Computed values

At the PET-MAD-S 1.6+D3(BJ) (machine-learned potential) level, FrCdCl3 (Pm-3m) (+0.75% shear strain between [110] and [001]) shows an energy relative to the unstrained cell of 0.100 meV/atom and a shear stress of 0.135 GPa.
According to SCAN0, PbClI (#62) has a theoretical smallest direct gap of 4.529 eV.
At the SevenNet-l3i5 (machine-learned potential) level, SrAg5Cd (I-4m2) (remark: without LO-TO splitting) shows a highest zone-center phonon frequency of 168 cm-1.
According to DFT (PBEsol), Co$_4$Si (#87) has a formation energy of -0.3 eV/atom.
At the SevenNet-l3i5 (machine-learned potential) level, PdAuSn4 (P4/mmm) shows a lowest optical phonon at the zone centre (negative if imaginary) of 23.69 cm⁻¹.
According to r2SCAN meta-GGA, Ga$_4$C$_3$ (#166) (+1.6% biaxial strain in the (0001) plane) (remark: without LO-TO splitting) has a highest zone-center phonon frequency of 689 cm-1.
According to r2SCAN meta-GGA, Lu$_5$In (#123) has a density of states within about 0.2 eV of the Fermi level of 1.207 states/eV per atom, a shear modulus (Hill average) of 25.40 GPa, a Young's modulus (Hill average) of 65.04 GPa, an elastic constant C11 of 84.61 GPa, an elastic constant C12 of 21.89 GPa and an elastic constant C13 of 41.69 GPa.
At the DFT (PBEsol) level, Hf$_2$ZrC$_3$ (#139) shows a volume of 12 Å³/atom.
At the SevenNet-l3i5 (machine-learned potential) level, PtAu$_5$ (#65) shows a lowest optical phonon at the zone centre (negative if imaginary) of 54.17 cm⁻¹.
According to MACE-MPA-0 (machine-learned potential), NiGaAs (#216) (remark: without LO-TO splitting) has a highest zone-center phonon frequency of 160 cm-1.
According to r2SCAN meta-GGA, Ag$_5$Sn (#155) (on the lattice of Pd5Sn) has a resistivity from phonons at 300 K (in the basal plane) of 6.029 μΩ cm, a resistivity from phonons at 300 K (along c) of 6.009 μΩ cm, an electron-phonon coupling constant λ of 0.219 and an electrons' mean free path at 300 K of 23.82 nm.
According to DFT-LDA, Cu$_2$Al$_3$ (#164) (remark: without LO-TO splitting) has a highest zone-center phonon frequency of 372 cm-1.